Computed values

Calculations on the NdNi2Ge2 (100) surface [No. 139] (4.1 Å thin film) with DFT (PBEsol) yield an average nearest-neighbor distance of 2.376 angstrom, a z<sub>max</sub> − z<sub>min</sub> of the slab's atomic positions of 2.566 angstrom and a shortest interatomic distance d<sub>min</sub> of 2.304 angstrom.
With HSE06 hybrid DFT, we obtain for a (010) film of Y2CuTe (about 11 Å thick (on the ordered crystal's own axes), with S for the outermost Te) a theoretical electronic band gap of 0.00 eV.
With r2SCAN meta-GGA, we obtain for the (110) face of Nb<sub>3</sub>ZrC<sub>2</sub>N<sub>2</sub> [P4/mmm] (8.9 Å film) a vacuum work function of 3.04 eV.
With HSE06 hybrid DFT, we obtain for the (010) face of palladium selenide (Pd<sub>2</sub>Se<sub>3</sub>) [Pbcn] (13.0 Å film) a density of electronic states g(E) within roughly 0.2 eV on either side of the Fermi level of 0.413 states/eV per atom.
Calculations on Fe substituting for Ni in YbNi4Cd [F-43m] (1 in 16) with DFT (PBEsol) (remark: doubtful) yield a density of electronic states g(E) within roughly 0.4 eV on either side of the Fermi level of 2.708 states/eV per atom and a total spin moment per cell of 5.676 μ_B.
With r2SCAN meta-GGA, we obtain for a silver dopant on a copper site (Ag<sub>Cu</sub>) in Sr-Au-Cu compound SrAu<sub>2</sub>Cu [R-3m] (1 in 8) a density of electronic states g(E) within roughly 0.4 eV on either side of the Fermi level of 0.267 states/eV per atom.
With r2SCAN meta-GGA, we obtain for the (010) surface of FeAsTe [P21/c] (12.1 Å film) a conduction band minimum below the vacuum level of 4.91 eV.
With HSE06 hybrid DFT, we obtain for a neutral zinc vacancy defect (Vac<sub>Zn</sub>) in Sr-Au-Zn-Sn compound SrAu<sub>2</sub>ZnSn [I-4m2] (25-atom cell, from the pure elements) (remark: doubtful: it includes the strain energy of another functional's geometry) a ΔE<sub>f</sub> of 0.71 eV.